HfZr<sub>2</sub>Fe<sub>9</sub> (space group R-3m, No. 166) | r²SCAN | compression modulus 156 GPa
TiFeIrZn (space group I-4m2, No. 119) | r²SCAN | crystallographic density D<sub>x</sub> 10.9 g/cm³
Sr<sub>2</sub>Sb<sub>2</sub>O<sub>2</sub>Se<sub>3</sub> (space group C2/m, No. 12) | r²SCAN | second-order elastic constant C<sub>11</sub> 60.9 GPa | second-order elastic constant C<sub>12</sub> 29.9 GPa | second-order elastic constant C<sub>13</sub> 26.2 GPa | second-order elastic constant C<sub>22</sub> 100 GPa | second-order elastic constant C<sub>23</sub> 20.5 GPa | second-order elastic constant C<sub>33</sub> 80.6 GPa
BaCr4Sb2O12 (space group I4/m) | r2SCAN+U shifted to the HSE06 gap | n<sub>o</sub>(589 nm) 1.99 | refractive index along the c axis at 589 nm 2.08
K2Li2TiS4 (space group P42/mcm) | r2SCAN shifted to the HSE06 gap | lowest photon energy with direct absorption coefficient α<sub>dir</sub> ≥ 1 μm⁻¹ 3.60 eV | calculated onset–gap separation (E<sub>onset</sub> − E<sub>gap</sub>) 0.35 eV | lowest photon energy with direct absorption coefficient α<sub>dir</sub> ≥ 10 μm⁻¹ 3.84 eV | direct optical absorption coefficient α at λ = 589 nm 0.00 per μm | ideal solar cell efficiency for a 0.5 μm thick absorber with direct absorption only 0.9 %
Y<sub>6</sub>O<sub>5</sub>F<sub>8</sub> (space group P2<sub>1</sub>/c, No. 14) | r²SCAN | energy above the convex hull 13 meV/atom | cohesive energy per atom 6.68 eV/atom | crystallographic density D<sub>x</sub> 5.11 g/cm³
BaMgGeS<sub>4</sub> (space group Fdd2, No. 43) | r2SCAN+rVV10 | nearest-neighbour Ge–S distance 2.20 angstrom | nearest-neighbour Mg–S distance 2.40 angstrom | nearest-neighbour Ba–S distance 3.20 angstrom
Gd2CoSn4 (space group Amm2) | r²SCAN | ρ × λ (worst axis) 56.0 ×10⁻¹⁶ Ω m²
La5Ga2Bi (space group I4/mcm) | r²SCAN | compression modulus 42 GPa
BeAl<sub>2</sub>B<sub>28</sub> (space group P1, No. 1) | r²SCAN | hole effective mass at 2° from the b axis 0.56 m0 | hole effective mass m<sub>h</sub>* at 26° from the (100) normal 0.59 m0 | m<sub>h</sub>* along [10−1] 3.3 m0
Sc<sub>2</sub>RuRh (space group P4/mmm, No. 123) | r²SCAN | (V<sub>xx</sub> − V<sub>yy</sub>)/V<sub>zz</sub> at the Rh site 0.00
Y4Pd12Cu (space group Im-3m) | r²SCAN | Bader partial charge averaged over Y sites 1.78 e | Bader partial charge averaged over Pd sites -0.60 e | Bader partial charge averaged over Cu sites 0.05 e
Bi4V2O11 (space group P1) | r²SCAN | compression modulus 28 GPa
C<sub>15</sub>H<sub>17</sub>NO<sub>4</sub> (space group P-1, No. 2) | r2SCAN+rVV10 | ΔE(VB1–VB2) 0.32 eV
CaYAgTe<sub>3</sub> (space group P2<sub>1</sub>/m, No. 11) | r2SCAN+rVV10 | second-order elastic constant C<sub>46</sub> 0.7 GPa
Sc<sub>3</sub>MgPt<sub>4</sub> (space group P4/mmm, No. 123) | r²SCAN | density of states at the Fermi level 0.49 per eV per atom